Calculations on Sr₅N₂Se₂ in C2/m, no. 12 (at 4 GPa) with r²SCAN yield a hole effective mass (harmonic mean over directions) of 1.183 m₀.
With rVV10, we obtain for C₁₆H₄₈Ge₄Tl₂P₂ in P1̄, no. 2 (remark: doubtful: the cell isn't fully relaxed) an atomic volume of 10.3 Å3/atom.
With HSE, we obtain for FeLa₂LiO₆ in R3̄, no. 148 (-3% biaxial strain in (112̄0), no Poisson relaxation) (remark: not the ground state) a net spin moment of 0.30 μB/atom.
With MS-PBEl, we obtain for TaBa₂GeO₆ in P4/mmm, no. 123 (in the unit cell of Ba₂TaSnO₆) a calculated band gap of 0.00 eV.
Calculations on Al₂PtMo₄Nb in Pm, no. 6 with PET-OMAD-S (machine-learned potential) yield a G_Hill of 92.75 GPa, a polycrystalline Young's modulus (Hill) of 242.6 GPa, a ν_H of 0.308, a speed of sound (longitudinal, polycrystalline) of 5.824 km s⁻¹, a transverse acoustic velocity v_T in polycrystalline form of 3.068 km s⁻¹ and a θ_D^el of 411.5 K.
Calculations on SiO2 in I4/m (on the lattice of GeO2) with HSE yield a calculated band gap of 5.70 eV. Measurements on unstrained SiO2 (phase not stated) find a band gap of 9.0 eV (indirect).
With evGW0@r2SCAN, we obtain for Zn4Te2SSe in Cm a calculated smallest direct gap of 2.199 eV.
With optB86b-vdW, we obtain for Zn₂Zr₅C₃ in R3̄m, no. 166 (remark: doubtful: it includes the strain energy of another functional's geometry) a formation energy from the elements of -0.68 eV/atom.
Calculations on SbAs₃Se₆ in P2₁/m, no. 11 with PET-OMAD-S+D3(BJ) (machine-learned potential) yield a K_0 of 42 GPa.
Calculations on NbK₂Cl₂Br₄ in C2/m, no. 12 with DFT-LDA (remark: doubtful: it includes the strain energy of another functional's geometry) yield a formation energy from the elements of -1.64 eV/atom.
With vdW-DF-cx, we obtain for InZn₂Sb₂ in I4/mmm, no. 139 ((110)-plane biaxial strain: -1.2%) a density of electronic states g(E) within roughly 0.2 eV on either side of the Fermi level of 0.353 states/eV per atom, a strain energy of 0.663 meV atom⁻¹ and an average in-plane stress (tensile positive) of -0.647 GPa.
With rVV10, we obtain for CFN in I4mm, no. 107 an elastic constant C11 of 10.59 GPa, an elastic constant C12 of 10.39 GPa, an elastic constant C13 of 2.92 GPa, an elastic constant C33 of 33.35 GPa and an elastic constant C44 of 0.19 GPa.
Calculations on Zr₂VS₃Se₃ in R3, no. 146 with PBEsol+SOC yield a net spin moment of 0.12 μB/atom.
With HSE, we obtain for TiIn₂F₆ in P3̄m1, no. 164 (uniaxially strained by +1.6% along [11̄00]) an atomic volume of 16.9 Å3/atom.
Calculations on PbZnY in P6₃/mmc, no. 194 with PET-OMAD-S (machine-learned potential) yield an elastic constant C44 of 48.33 GPa, a ν_H of 0.243, a speed of sound (longitudinal, polycrystalline) of 3.581 km s⁻¹, a transverse acoustic velocity v_T in polycrystalline form of 2.086 km s⁻¹ and a θ_D^el of 241.1 K.
With GFN1-xTB (tight binding), we obtain for Pb₆SSe₄Te in P3m1, no. 156 ((0001)-plane biaxial strain: -1.2%) a strain energy of 1.806 meV atom⁻¹ and an average in-plane stress (tensile positive) of -0.943 GPa.
With HSE, we obtain for CsHBr₂ in I4/mcm, no. 140 (in the unit cell of TlHBr₂) a mean NN distance of 2.138 Å and a mean distance between the cesium site and the 8 closest atoms of 3.514 Å.
Calculations on In2Al3N3P2 in R3m (+1.5% uniaxial strain along [0001]) with r²SCAN yield a cell length a of 3.501 Å, a unit-cell parameter c of 45.40 Å, a ρ_calc of 4.286 g/cm3, a mean NN distance of 2.080 Å, a min. N–1NN distance of 1.901 Å and a first-shell N bond distance (max.) of 2.174 Å.
With r2SCAN+SOC, we obtain for Ir3CuAl4 in P4/mmm a calculated band gap of 0.00 eV.
Calculations on NbWMo2Te8 in Pmm2 with r2SCAN+rVV10 yield an atomic volume of 26.1 Å3/atom.
With GGA-PBEsol, we obtain for HfIrCuIn in F-43m a density of electronic states g(E) within roughly 0.2 eV on either side of the Fermi level of 0.589 states/eV per atom, a Fermi velocity averaged over the Fermi surface of 4.451 10⁵ m/s, a G_Hill of 43.58 GPa, a polycrystalline Young's modulus (Hill) of 120.9 GPa, an elastic constant C11 of 200.2 GPa and an elastic constant C12 of 166.5 GPa.
With MACE-MPA-0 (machine-learned potential), we obtain for NbTaNa₂O₆ in R3, no. 146 a K_0 of 111 GPa.
Calculations on LuSmSi in I4/mmm, no. 139 with SevenNet-l3i5 (machine-learned potential) yield a min. optical phonon freq. at Γ (imag. as negative) of 60.53 cm⁻¹.
Calculations on Hg₂BeTe₃ in Cmc2₁, no. 36 with mBJ yield a hole effective mass (harmonic mean over directions) of 0.250 m₀ and a 50th-percentile optical transition energy of 3.606 eV.